Calculated properties

RPBE run on F at the coincidence interface of Rh(111) with N-terminated wurtzite AlN(000-1), one solute atom per 0.75 nm², matched at 4:3 surface cells, rotated by 30°, AlN strained by -0.1% and -0.1% (remark: the same calculation in r2SCAN missed its lab check; an idealized interface, with no sites tried inside the AlN; a lower, rearranged form isn't counted; a lower, rearranged form on a fracture surface isn't counted; includes a transfer of charge that parted faces wouldn't have) finished: change in ideal work of separation per segregant atom, Rice-Wang thermodynamic model, segregant on the AlN fracture surface (negative if embrittling) = -1.96 eV
RPBE run on Zr at the (10-11)[1-210] symmetric tilt grain boundary in hcp Ru, one solute atom per 0.66 nm² (remark: only its sign in r2SCAN was checked against measurements) finished: Rice-Wang change in cleavage work per impurity atom (negative when embrittling), impurity left in place on cleavage = -0.47 eV